| formula | symmetry | case | theory | remark | lattice thermal conductivity along the b axis at 300 K from the Boltzmann transport equation in HSE06 with the atomic mass of one element changed [W/(m·K)] | κph parallel to c at 300 K from the Peierls–Boltzmann equation at the HSE06 level, with one element assigned a different mass [W/(m·K)] |
|---|---|---|---|---|---|---|
| CrRhF6 | R-3, rhombohedral | temperature: 300, mass of: Rh, mass: 27.0 | Boltzmann equation in the hybrid HSE06, with Rh's mass set to 27 | without scattering by spins | 16.06 | 25.28 |